Computed values

With optB88-vdW//rev-vdW-DF2, we obtain for the reaction MoH2Cp2* → MoHCp2* + H* on Si-terminated tetragonal MoSi2(112) precovered with 4.8 I per nm² (1.65 nm² cell) (remark: the same calculation in rev-vdW-DF2 missed its lab check on clean surfaces' barriers; the surface itself rearranges; the layer rearranges into a higher form than its reference, and a lower one may exist; any barrier to entering the layer is left out) an E_TS relative to the gas-phase reactant of -0.28 eV. With rev-vdW-DF2, we obtain for Si2H6 adsorbed on Si-terminated NbSi2(10-12) precovered with 3.9 N(CH3)2 per nm² (1.53 nm² cell) (remark: a rough estimate, and no saddle) an energy required to push the molecule through the adsorbed layer, relative to the gas of 0.13 eV. Calculations on a Mn interstitial in monoclinic Al7 Ga1 N8 (Cm) (an ordered alloy) with DFT-HSE06 (remark: a lower state may be missing; a charge may not be stable; this method missed its lab check on levels) yield a zero-phonon line (ZPL) for hole capture at q = -1 of 4.94 eV, a reorganisation energy λ for hole capture by a centre of charge -1 of 1.18 eV, an average phonon energy for hole capture in charge state -1 of 56 meV, a lower limit of the Huang-Rhys parameter for hole capture at q = -1 of 21.2, a classical barrier height E_b for nonradiative h⁺ capture at q = -1 of 3.01 eV and a vertical emission energy for radiative hole capture by the -1 state of 3.76 eV. Calculations on Ge3N4 (P63/m) (β-Si3N4-type structure, in tension along [2-1-10], other stresses relaxed) with DFT-r2SCAN yield a Young's modulus E in the linear elastic regime of 212 GPa. Calculations on Co migration by the vacancy mechanism in Mo3Si (Pm-3n) (on Mo's site, paired with a vacancy of Mo) with DFT-r2SCAN (remark: not checked against measurements; an upper bound; activation energies built on it missed their lab check) yield a migration energy for three-dimensional diffusion of 2.19 eV and an E_saddle,max (solute hops) − E_min (solute–vacancy pair) of 1.25 eV. Calculations on the elementary step CH3Cl* → CH3* + Cl* at the Hf/N-terminated (100) surface of HfN with optB88-vdW//rev-vdW-DF2 (remark: the same calculation in rev-vdW-DF2 missed its lab check) yield a reaction barrier measured from the adsorbed reactant of 0.07 eV and an E_TS relative to the gas-phase reactant of -0.58 eV. With HSE06 on r2SCAN+rVV10 geometries, we obtain for polar orthorhombic (Pca21) ZrO2 with Be on 3.12% of the cation sites and compensating vacancies on 1.56% of the O sites (clamped to the polar phase's (001) plane at 0% biaxial strain, in its own lowest orientation, one quasi-random Zr31BeO63 cell) (remark: not checked against measurements) an energy referenced to the polar Pca21 film of 0.1 meV per formula unit. Calculations on Si on B's site next to a vacancy of B in h-BN (P63/mmc) (at the measured lattice, charge -1, spin 1/2, about C1 symmetry, nucleus: Si with 4 N at 1.64 to 1.92 Å, part of the defect, 4.01 Å from the atom with the most spin) with PBEsol on HSE06 geometries yield a net spin within the atom's Voronoi cell of 0.003 electrons.